Q: What does DFT (LDA) give for TiSi (Cmmm)?
A: The cell parameter a is 3.592 angstrom, the unit-cell parameter b is 4.072 angstrom, the c-axis lattice parameter is 3.771 angstrom, the calculated density is 4.572 g cm⁻³ and the mean nearest-neighbour distance is 2.604 angstrom.
Measurements on TiSi (FeB type, Pnma) find a density of 4.34 g/cm³.

Q: What does DFT-r2SCAN give for BaPbZr2O6 (Amm2) (at 6 GPa)?
A: The cell parameter a is 8.264 angstrom, the unit-cell parameter b is 5.850 angstrom, the c-axis lattice parameter is 5.897 angstrom, the calculated density is 7.257 g cm⁻³, the mean nearest-neighbour distance is 2.155 angstrom and the relative change in volume ΔV/V$_0$ is -3.623 %.

Task: estimate the DFT-PBEsol result for LaY (P-6m2).
Answer: cell parameter a 3.611 angstrom, c-axis lattice parameter 5.807 angstrom, calculated density 5.769 g cm⁻³, mean nearest-neighbour distance 3.575 angstrom, shortest center-to-vertex distance in the Y coordination polyhedron 3.575 angstrom and distance from Y to its farthest first-shell neighbor 3.611 angstrom

Q: What does DFT-PBEsol give for FeNi (P-6m2) (-1.6% [1-100] uniaxial strain)?
A: The cell parameter a is 2.448 angstrom, the c-axis lattice parameter is 4.067 angstrom, the calculated density is 8.902 g cm⁻³, the mean nearest-neighbour distance is 2.448 angstrom, the shortest center-to-vertex distance in the Fe coordination polyhedron is 2.448 angstrom and the distance from Fe to its farthest first-shell neighbor is 2.494 angstrom.
Experiment gives unstrained FeNi (tetrataenite, P4/mmm) a density of 8.28 g/cm³.

Q: What does DFT-PBEsol give for wurtzite CdTe (P63mc)?
A: The cell parameter a is 4.585 angstrom, the c-axis lattice parameter is 7.521 angstrom, the calculated density is 5.822 g cm⁻³ and the mean nearest-neighbour distance is 2.811 angstrom.
Measurements on CdTe (P63mc) find a = 4.57, c = 7.47 Å (wurtzite, 298 K) and a density of 5.9 g/cm³ (wurtzite, 300 K).

Task: estimate the DFT-PBE result for spinel Cr$_2$FeS$_4$ (Fd-3m) (remark: not the ground state).
Answer: cell parameter a 9.992 angstrom, calculated density 3.837 g cm⁻³, mean nearest-neighbour distance 2.341 angstrom, shortest center-to-vertex distance in the S coordination polyhedron 2.311 angstrom and distance from S to its farthest first-shell neighbor 2.416 angstrom
In the lab, Cr2FeS4 (Fd-3m) shows a = 9.989 Å (spinel) and a density of 3.866 g/cm³ (daubréelite, X-ray density).

Task: estimate the DFT-PBEsol result for NiCoFe$_2$ (P-6m2) (biaxially strained by +2% in the (11-20) plane).
Answer: cell parameter a 2.480 angstrom, c-axis lattice parameter 8.276 angstrom, calculated density 8.798 g cm⁻³, mean nearest-neighbour distance 2.413 angstrom, shortest center-to-vertex distance in the Fe coordination polyhedron 2.413 angstrom and distance from Fe to its farthest first-shell neighbor 2.532 angstrom

Q: What does DFT-PBE give for WMoCuAl$_{5}$ (P4/mmm, tetragonal)?
A: The cell parameter a is 3.789 angstrom, the c-axis lattice parameter is 8.253 angstrom, the calculated density is 6.704 g cm⁻³ and the mean nearest-neighbour distance is 2.679 angstrom.

Task: estimate the DFT-PBEsol result for AlInMgO$_4$ (R3m) (biaxially strained by +1.6% in the (0001) plane).
Answer: cell parameter a 3.338 angstrom, c-axis lattice parameter 24.83 angstrom, calculated density 4.785 g cm⁻³, mean nearest-neighbour distance 1.948 angstrom, shortest center-to-vertex distance in the Al coordination polyhedron 1.844 angstrom and distance from Al to its farthest first-shell neighbor 1.927 angstrom

Q: What does DFT-PBE give for Ga$_2$NAs (P3m1) (+2% [11-20] uniaxial strain)?
A: The cell parameter a is 3.628 angstrom, the c-axis lattice parameter is 6.079 angstrom, the calculated density is 5.401 g cm⁻³, the mean nearest-neighbour distance is 2.113 angstrom, the shortest center-to-vertex distance in the As coordination polyhedron is 2.375 angstrom and the distance from As to its farthest first-shell neighbor is 2.497 angstrom.

Q: What does DFT-PBEsol give for EuBi3 (P4/mmm) (-1.5% biaxial strain in the (001) plane) (remark: doubtful: the k-mesh, or the interpolation on it, may be too coarse)?
A: The cell parameter a is 4.822 angstrom, the c-axis lattice parameter is 5.084 angstrom, the mean nearest-neighbour distance is 3.410 angstrom, the shortest center-to-vertex distance in the Bi coordination polyhedron is 3.410 angstrom and the distance from Bi to its farthest first-shell neighbor is 3.503 angstrom.

Task: estimate the DFT-PBE result for ordered Ba$_{0.5}$Ca$_{0.5}$HfO$_3$ (P4/mmm, tetragonal) (at 9 GPa).
Answer: cell parameter a 5.787 angstrom, c-axis lattice parameter 4.087 angstrom, calculated density 7.649 g cm⁻³, mean nearest-neighbour distance 2.211 angstrom, shortest center-to-vertex distance in the O coordination polyhedron 2.043 angstrom and distance from O to its farthest first-shell neighbor 2.046 angstrom

Q: What does DFT-r2SCAN give for TaNbN2 (P3m1) (at 10 GPa)?
A: The cell parameter a is 3.102 angstrom, the c-axis lattice parameter is 18.10 angstrom, the calculated density is 9.974 g cm⁻³ and the mean nearest-neighbour distance is 1.952 angstrom.

Task: estimate the DFT-PBE result for SiO$_2$ (C2).
Answer: cell parameter a 7.663 angstrom, unit-cell parameter b 12.06 angstrom, c-axis lattice parameter 4.963 angstrom, calculated density 1.900 g cm⁻³, mean nearest-neighbour distance 1.627 angstrom and interaxial angle β in the conventional cell 113.7 degrees
In the lab, SiO2 (amorphous, fused quartz) shows a density of 2200 kg/m³ (298 K).

Q: What does DFT-PBE give for Al$_5$P$_3$As$_2$ (R3m)?
A: The cell parameter a is 3.955 angstrom, the c-axis lattice parameter is 48.47 angstrom, the calculated density is 2.865 g cm⁻³ and the mean nearest-neighbour distance is 2.407 angstrom.

Task: estimate the DFT-PBE result for CrMo$_2$WN$_4$ (P-3m1).
Answer: cell parameter a 2.838 angstrom, c-axis lattice parameter 11.13 angstrom, calculated density 10.34 g cm⁻³ and mean nearest-neighbour distance 2.134 angstrom

Q: What does DFT-PBE give for TiO$_2$ (anatase) (at p = 8 GPa)?
A: The cell parameter a is 3.779 angstrom, the c-axis lattice parameter is 9.411 angstrom, the calculated density is 3.948 g cm⁻³, the mean nearest-neighbour distance is 1.926 angstrom, the shortest center-to-vertex distance in the O coordination polyhedron is 1.926 angstrom and the distance from O to its farthest first-shell neighbor is 1.980 angstrom.
Experiment gives TiO2 (anatase, I41/amd) at ambient pressure a = 3.785, c = 9.513 Å (powder, diffraction database) and a density of 3.894 g/cm³ (298 K, X-ray density from lattice parameters).

Q: What does DFT-PBE give for NbP (I41md) (-2% biaxial strain in the (001) plane)?
A: The cell parameter a is 3.276 angstrom, the c-axis lattice parameter is 11.67 angstrom, the calculated density is 6.572 g cm⁻³, the mean nearest-neighbour distance is 2.518 angstrom, the shortest center-to-vertex distance in the P coordination polyhedron is 2.518 angstrom and the distance from P to its farthest first-shell neighbor is 2.531 angstrom.
Measurements on unstrained NbP (tetragonal, I41md) find a density of 6.5 g/cm³ (298 K). Measurements on unstrained NbP (β, NbAs type, I41md) find a = 3.334, c = 11.378 Å.

Task: estimate the DFT (LDA) result for TiHfPb$_2$O$_6$ (P4mm) (biaxially strained by +1.5% in the (001) plane).
Answer: cell parameter a 5.670 angstrom, c-axis lattice parameter 4.083 angstrom, calculated density 9.319 g cm⁻³, mean nearest-neighbour distance 2.043 angstrom, shortest center-to-vertex distance in the O coordination polyhedron 1.768 angstrom and distance from O to its farthest first-shell neighbor 2.111 angstrom

Task: estimate the DFT-PBEsol result for NaLiS2 (P3m1) (+0.5% biaxial strain in the (0001) plane).
Answer: cell parameter a 4.242 angstrom, c-axis lattice parameter 9.822 angstrom, calculated density 2.041 g cm⁻³, mean nearest-neighbour distance 2.448 angstrom, shortest center-to-vertex distance in the Na coordination polyhedron 2.677 angstrom and distance from Na to its farthest first-shell neighbor 2.870 angstrom

Task: estimate the DFT-PBE result for PdAuAl4 (R-3m) (at 7.5 GPa).
Answer: cell parameter a 4.156 angstrom, c-axis lattice parameter 20.50 angstrom, calculated density 6.685 g cm⁻³ and mean nearest-neighbour distance 2.518 angstrom

Task: estimate the DFT-PBEsol result for Cd$_5$STe$_4$ (R3m) (+1.6% [11-20] uniaxial strain).
Answer: cell parameter a 4.493 angstrom, c-axis lattice parameter 54.93 angstrom, calculated density 5.666 g cm⁻³, mean nearest-neighbour distance 2.724 angstrom, shortest center-to-vertex distance in the Te coordination polyhedron 2.787 angstrom and distance from Te to its farthest first-shell neighbor 2.814 angstrom

Task: estimate the DFT-PBEsol result for Pd$_4$WNb$_3$Si$_4$ (Pm).
Answer: cell parameter a 6.393 angstrom, unit-cell parameter b 3.705 angstrom, c-axis lattice parameter 7.425 angstrom, calculated density 9.447 g cm⁻³, mean nearest-neighbour distance 2.476 angstrom and interaxial angle β in the conventional cell 90.42 degrees

Q: What does DFT-PBEsol give for ZrHfSi$_2$O$_8$ (I-4m2)?
A: The cell parameter a is 6.590 angstrom, the c-axis lattice parameter is 5.973 angstrom, the calculated density is 5.812 g cm⁻³, the mean nearest-neighbour distance is 1.713 angstrom, the shortest center-to-vertex distance in the O coordination polyhedron is 1.632 angstrom and the distance from O to its farthest first-shell neighbor is 1.633 angstrom.

Q: What does DFT-PBEsol give for ZrLu (Cm) (-1.6% [010] uniaxial strain)?
A: The cell parameter a is 11.97 angstrom, the unit-cell parameter b is 3.242 angstrom, the c-axis lattice parameter is 11.51 angstrom, the calculated density is 9.063 g cm⁻³, the mean nearest-neighbour distance is 3.156 angstrom and the shortest center-to-vertex distance in the Zr coordination polyhedron is 3.131 angstrom.

Task: estimate the DFT-PBEsol result for GeC$_5$ (P3m1) (biaxially strained by -1.2% in the (0001) plane).
Answer: cell parameter a 2.733 angstrom, c-axis lattice parameter 6.906 angstrom, calculated density 4.930 g cm⁻³, mean nearest-neighbour distance 1.586 angstrom, shortest center-to-vertex distance in the C coordination polyhedron 1.498 angstrom and distance from C to its farthest first-shell neighbor 1.660 angstrom

Task: estimate the DFT-PBEsol result for Cd$_2$PCl (P3m1).
Answer: cell parameter a 4.291 angstrom, c-axis lattice parameter 6.839 angstrom, calculated density 4.436 g cm⁻³ and mean nearest-neighbour distance 2.528 angstrom

Task: estimate the DFT-PBEsol result for tetragonal Ru$_2$Si$_3$ (-1.5% [001] uniaxial strain).
Answer: cell parameter a 5.575 angstrom, c-axis lattice parameter 8.712 angstrom, calculated density 7.026 g cm⁻³, mean nearest-neighbour distance 2.316 angstrom, shortest center-to-vertex distance in the Ru coordination polyhedron 2.293 angstrom and distance from Ru to its farthest first-shell neighbor 3.007 angstrom
Experiment gives unstrained Ru2Si3 (tetragonal, P-4c2) a = 5.52 Å and a density of 6.96 g/cm³ (300 K).

Q: What does DFT-PBEsol give for ZrHf$_3$O$_8$ (Pmm2) (biaxially strained by -1.6% in the (100) plane)?
A: The cell parameter a is 3.607 angstrom, the unit-cell parameter b is 7.007 angstrom, the c-axis lattice parameter is 5.060 angstrom, the calculated density is 9.800 g cm⁻³, the mean nearest-neighbour distance is 2.061 angstrom and the shortest center-to-vertex distance in the O coordination polyhedron is 2.048 angstrom.

Task: estimate the DFT-PBE result for Hf$_2$SrBaO$_6$ (P4/mmm) (biaxially strained by +1% in the (001) plane).
Answer: cell parameter a 4.207 angstrom, c-axis lattice parameter 8.293 angstrom, calculated density 7.669 g cm⁻³, mean nearest-neighbour distance 2.255 angstrom, shortest center-to-vertex distance in the Ba coordination polyhedron 2.975 angstrom and distance from Ba to its farthest first-shell neighbor 2.987 angstrom

Q: What does PBE+U give for IrZnCoO$_4$ (P4$_1$22)?
A: The cell parameter a is 6.112 angstrom and the c-axis lattice parameter is 8.592 angstrom.

Task: estimate the DFT-PBE result for Al$_2$GaIn$_4$P$_7$ (R3m).
Answer: cell parameter a 4.074 angstrom, c-axis lattice parameter 70.04 angstrom, calculated density 3.958 g cm⁻³, mean nearest-neighbour distance 2.457 angstrom, shortest center-to-vertex distance in the P coordination polyhedron 2.370 angstrom and distance from P to its farthest first-shell neighbor 2.584 angstrom